Calculated properties

- amorphous SiO2 with 4.1 OH per nm², etch step (*O)3SiF + HCOOH(g) → (*O)2SiF(OCHO) + *OH (HCOOH breaking the Si-O back bond), at the Si that starts bonded to F at 1.59, O at 1.60, O at 1.61 and O at 1.63 Å, whose 1.63 Å bond breaks, 1.45 nm² cell: r2SCAN+rVV10 (remark: one patch of a glass that a learned potential made; one site of one small amorphous model; the reference surface relaxed to a lower form; the surface is metastable, as it has a lower form) change in the cell's outward dipole (with the products adsorbed, from the surface before the step) 0.11 e Å
- Ge(110), with one H on each top Ge atom, etch step (*Ge)(*GeH)2GeF + HF(g) + HF(g) → (*Ge)(*GeH)GeF2 + *GeH2 + HF(g) (HF breaking the Ge-Ge chain bond, with a second HF as the proton's relay), 1.36 nm² cell: r2SCAN+rVV10 change in the cell's outward dipole (at the transition state, from the surface before the step) -0.41 e Å, change in the cell's outward dipole (after the step, with any gaseous product gone, from the surface before the step) -0.08 e Å
- slab of Si0.5Ge0.5(100) with OH and H bonded to the Si and Ge atoms of each dimer, respectively, on alternating sides of the row, etch step (*Ge)2(*GeH)Si(OH) + HBr(g) → (*Ge)2(*GeH)SiBr + H2O(g) (HBr replacing OH), Si site with initial bond lengths Si-O 1.66 Å and Si-Ge 2.39, 2.39, 2.46 Å, breaking the 1.66 Å bond, 1.22 nm² cell: r2SCAN+rVV10 (remark: one random arrangement of the alloy) change in the cell's outward dipole (at the transition state, from the surface before the step) -0.18 e Å, Hirshfeld charge of the reacting Si atom (at the transition state) 0.15 e, Hirshfeld charge of the reacting O atom (at the transition state) -0.14 e, Hirshfeld charge of the reacting Br atom (at the transition state) -0.21 e, Hirshfeld charge of the reacting H atom (at the transition state) 0.15 e, change in the cell's outward dipole (after the step, with any gaseous product gone, from the surface before the step) -0.12 e Å
- AlN(10-10) with coadsorbed NH2 (one on each surface Al) and H (one on each surface N), etch step *Al + *NH2 + HBr(g) → *Al-Br + NH3(g) (HBr turning NH2 into NH3), 0.93 nm² surface cell: r2SCAN+rVV10 change in the cell's outward dipole (after the step, with any gaseous product gone, from the surface before the step) -0.27 e Å
- Si(100)-(2×1), with one OH and one H on each dimer, and every OH on the same side of the row, reaction O-H* + SiH3(NiPr2) → O-SiH3* + HNiPr2 (first ligand exchange), 1.18 nm² cell: r2SCAN+rVV10 change in the cell's outward dipole (at the transition state, from the surface before the step) 0.80 e Å, Hirshfeld charge of the reacting O atom (at the transition state) -0.36 e, Hirshfeld charge of the reacting H atom (at the transition state) 0.09 e, Hirshfeld charge of the reacting Si atom (at the transition state) 0.34 e, Hirshfeld charge of the reacting N atom (at the transition state) -0.07 e, change in the cell's outward dipole (after the step, with any gaseous product gone, from the surface before the step) -0.03 e Å
- H-terminated Si(001)-(2×1), neutral N atom on Si's site, 2.36 nm² supercell: r2SCAN+rVV10 (remark: includes a rearrangement of the surface; the dopant has lost some of that site's bonds) change in the cell's outward dipole (with N in the second atomic layer, from the slab with N in the ninth atomic layer) 0.03 e Å
- (100) face of MgO with no preadsorbed species, etch step COF2(g) → COF (on 1 Mg and 1 O) + F (on 2 Mg) (COF2 breaking its C-F bond), 1.41 nm² surface cell: r2SCAN+rVV10 (remark: the product is barely a minimum) change in the cell's outward dipole (with the products adsorbed, from the surface before the step) -0.62 e Å
- H-covered 4H-SiC(0001) with one adatom bound to each topmost Si, etch step (*C)3SiH + HCl(g) → (*C)2SiHCl + *CH (HCl breaking the Si-C back bond), 0.98 nm² surface cell: r2SCAN+rVV10 (remark: on the hexagonally stacked one of this polytype's two terraces) change in the cell's outward dipole (with the products adsorbed, from the surface before the step) -0.04 e Å